{"formula": "Gd2GeAt2", "sg": "P-3m1", "xc": "r²SCAN+rVV10", "E_exf per unit area [meV/Å²]": 15.0, "energy per atom required to isolate a layer from the bulk [meV/atom]": 48, "exfoliation energy for a more favorable stacking order [meV/Å²]": 15.3}
{"formula": "lithium magnesium ruthenium hydride LiMg2RuH7", "sg": "P6_3/mmc, #194", "case": "Sc_Mg", "xc": "hybrid DFT (HSE06)", "(+1/0) CTL above the VBM [eV]": 3.79, "donor ionization energy (+1/0) [eV]": 0.76, "acceptor ionization energy (0/-1) [eV]": 4.26, "(0/-1) CTL below the CBM [eV]": 0.29}
{"formula": "Na4MgTeO6", "sg": "C2", "case": "N on O's site, site 4c at 0.2 0.65 0.71, in the growth that favours it most", "xc": "r²SCAN with HSE06 band edges", "formation energy (E_F = E_g/2) [eV]": 3.65}
{"formula": "Cd2Ge2AsP3", "sg": "C2", "case": "(11-1) surface, ending in P over Ge, from the bulk band edges", "xc": "DFT (r2SCAN)", "E_vac − E_VBM [eV]": 5.31}